Simulation summary

Q: What does HSE06 at r2SCAN's lattice give for Be on Ga's site next to Sn on Ga's site in zinc-blende GaAs [F-43m] (charge 0, Cs symmetry)?
A: The average Be–As bond length (4 bonds of the defect Be, 64-site supercell, single k-point) is 2.283 Å.